Calculated properties

Compound; Symmetry; Case; Method; Remark; Result
InP; P63mc; wurtzite structure, in tension along [0001], other stresses relaxed; DFT-r2SCAN; this method missed its lab check; "ideal tensile strength (first maximum of the true stress) 12.6 GPa; ideal strength to Young's modulus ratio 0.105"
indium arsenide; F-43m, No. 216; tensile axis ∥ [211], all other σij = 0; HSE06 on r2SCAN geometries; the same calculation in r2SCAN missed its lab check; ideal strength in tension, estimated at the strain where the r2SCAN stress peaks 10.7 GPa
dititanium nitride; P4_2/mnm, No. 136; anti-rutile-type structure, in tension along [001], other stresses relaxed; RPBE; the same calculation in r2SCAN missed its lab check; ideal tensile strength (first maximum of the true stress) 36.4 GPa
gallium nitride; P6_3mc, No. 186; periodically ordered alloy containing 1 Sc_Ga per 8 Ga lattice sites, wurtzite phase, neutral Ga7ScN8 cell with P3m1 symmetry, under uniaxial tensile stress in the [0001] direction; DFT-r2SCAN; "not checked against measurements; earlier instabilities weren't tested"; "ideal tensile strength (first maximum of the true stress) 30.1 GPa; engineering tensile strain at peak stress 13.3 %; relative change in ideal tensile strength (ITS) compared with the undoped material -12.8 %"
Ge; Fd-3m; ordered alloy with In on 1 of 16 Ge sites, neutral Ge15In cell of symmetry F-43m, in tension along [111], other stresses relaxed; HSE06 on r2SCAN geometries; "not checked against measurements; a rough estimate, from a coarse k-mesh; earlier instabilities weren't tested"; ideal strength in tension, estimated at the strain where the r2SCAN stress peaks 13.3 GPa
palladium silicide; P-62m, No. 189; Fe2P-type crystal, [10-10] tensile test, cell otherwise free to relax; DFT-r2SCAN; "this method missed its lab check; in r2SCAN an instability sets in before the peak"; "ideal tensile strength (first maximum of the true stress) 15.2 GPa; ideal strength to Young's modulus ratio 0.150"
scandium trialuminide; Pm-3m, No. 221; L1₂ structure, superimposed hydrostatic pressure of 8 GPa, [111] tension, other stresses relaxed, stress and strain relative to the pressurized cell; DFT-r2SCAN; not checked against measurements; "ideal tensile strength (first maximum of the true stress) 24.6 GPa; engineering tensile strain at peak stress 27.5 %"
SnAu; P6_3/mmc, No. 194; NiAs-type crystal, [0001] tensile test, cell otherwise free to relax; DFT-r2SCAN; this method missed its lab check; "ideal tensile strength (first maximum of the true stress) 3.97 GPa; ideal strength to Young's modulus ratio 0.035"